First-principles data

| formula | symmetry | functional | result |
|---|---|---|---|
| V6GeSb | Pm-3 | DFT-r2SCAN | magnetic moment 0.00 μB/atom |
| Th2Mn2Co15 | R-3m | DFT-r2SCAN | crystallographic density D_x 9.67 g cm⁻³; E_coh 4.79 eV/atom; total DOS at the Fermi energy 0.68 per eV per atom |